[HSE] tetragonal strontium hafnate (I4/mcm), iridium at the hafnium position, 1 in 8: cell length a = 5.711 angstrom, cell length c = 8.264 angstrom, average distance from the dopant site to its 6 nearest neighbors = 2.016 angstrom, atomic volume change ΔΩ/Ω0 = -1.492 %
[HSE] orthorhombic In5GaP3As3 (Pmm2), neutral native gallium interstitial, 24-atom cell, from the pure elements (remark: doubtful: it includes the strain energy of another functional's geometry): E_f = 2.88 eV
[HSE] rhombohedral MgCd4Se2Te3(11-20) (R3m), 4.5 Å film: surface energy = 0.22 J/m²
[r²SCAN] hexagonal Zr4AlC3 (zirconium aluminum carbide) (P63/mmc), neutral native zirconium interstitial, 48-atom cell: maximum host-atom displacement Δr_max = 1.828 angstrom
[HSE] ZrSnSe4 (zirconium tin selenide), neutral selenium vacancy (site 1 of 3) in a sheet, 36-atom cell (remark: doubtful: the run may have ended in a false, metastable or unconverged electronic or spin state): vacuum work function = 5.04 eV
[GGA-PBEsol] monoclinic SnGe3Si9C (Cm): electronic DOS in a window of about ±0.4 eV centered on the Fermi energy = 0.086 states/eV per atom, G_VRH = 56.81 GPa, isotropic Young's modulus in the Voigt–Reuss–Hill (VRH) scheme = 139.9 GPa, max. Γ phonon freq. (computed cell) = 701.5 cm-1, formation energy referenced to the Cm phases of Ge4Si9C and Sn4Si9C = 9.534 meV atom⁻¹, Poisson's ratio (Voigt–Reuss–Hill average) = 0.232
[HSE] cubic intermetallic MgAuIn (F-43m): electronic DOS in a window of about ±0.2 eV centered on the Fermi energy = 0.346 states/eV per atom, average electron speed at the Fermi level = 12.31 10⁵ m/s
[PET-OMat-S (machine-learned potential)] Co3AgCu2 (P3m1), (11-20) surface, 3.8 Å film: surface energy = 1.69 J/m²
[mBEEF] monoclinic intermetallic AlMo6 (C2/m): electronic DOS in a window of about ±0.4 eV centered on the Fermi energy = 0.642 states/eV per atom
[r²SCAN] orthorhombic WGeSi (Fmm2), arsenic at the silicon position (site 2 of 3), 1 in 12: ΔE_sub = 0.98 eV
[MS-B86bl] monoclinic Y6As5Bi (C2/m), neutral hydrogen interstitial, 36-atom cell: electronic DOS in a window of about ±0.4 eV centered on the Fermi energy = 0.140 states/eV per atom
[GGA-PBEsol] RhPt2Ge4 (C2/m): electronic DOS in a window of about ±0.2 eV centered on the Fermi energy = 0.250 states/eV per atom
[HSE] KRb5Au2Br4 (C2/m): elastic Debye temperature θD = 119.8 K
[HSE] rhombohedral In3Ga2PSb4 (R3m) (remark: doubtful: it includes the strain energy of another functional's geometry): E_f = -0.17 eV atom⁻¹
[rVV10] monoclinic sulfur trioxide (P21/c), copper at the sulfur position, 1 in 8 (remark: doubtful: the cell isn't fully relaxed): net spin magnetisation per cell = 3 μ_B, highest spin magnetic moment among all atomic sites = 0.986 μ_B
[vdW-DF2] monoclinic Ag2TeS3(010) (Cc), 17.0 Å film: EA = 4.00 eV